Simulation summary

ZrAl2Ge [I4/mmm, No. 139] | DFT-r2SCAN | enthalpy of formation: -0.48 eV atom⁻¹
InGaPAs [R3m, No. 160] | PBEsol+D3(BJ) (remark: doubtful: it includes the strain energy of another functional's geometry) | enthalpy of formation: -0.18 eV atom⁻¹